Calculations on Tl substituting for In in Ti4InN2S in P-6m2 (1 in 4) with LDA yield a DOS near EF (about ±0.4 eV) of 0.503 states/eV per atom.

Calculations on a neutral Ti-site vacancy (V_Ti) in TiMoS2Se2 in No. 156 (24-site supercell) with rVV10 (remark: doubtful: the cell, or its vacuum, may be too small for this result) yield a DOS near EF (about ±0.4 eV) of 0.108 states/eV per atom.

With r²SCAN+SOC, we obtain for the titanium selenide Ti5Se4 in No. 87 a DOS near EF (about ±0.4 eV) of 0.742 states/eV per atom.

With GGA-PBEsol, we obtain for C substituting for N (C_N) (site 1 of 3) in tantalum vanadium nitride Ta3V2N5 in No. 187 (substitution level 1/20) a DOS near EF (about ±0.4 eV) of 0.249 states/eV per atom.

Calculations on Zn substituting for Ag (Zn_Ag) in intermetallic Hf2AgCu in No. 99 (substitution level 1/8) with SG4 yield a DOS near EF (about ±0.4 eV) of 0.516 states/eV per atom.

With OFR2, we obtain for In substituting for Ge (site 2 of 3) in Ge5Te6 in C2/m (1 in 15) a DOS near EF (about ±0.4 eV) of 0.433 states/eV per atom.

Calculations on Ni4Te3SO4 in I4mm with AM05 yield a DOS near EF (about ±0.4 eV) of 0.685 states/eV per atom, a spin polarisation in the vicinity of the Fermi level of -11.19 % and a maximum spin magnetic moment on a single atom of 0.815 μB.

Calculations on S substituting for Te (S_Te) (next to 4 Ba and 2 La) in barium lanthanum telluride BaLaTe2 in No. 123 (substitution level 1/16) with MS-PBEl yield a DOS near EF (about ±0.4 eV) of 0.487 states/eV per atom.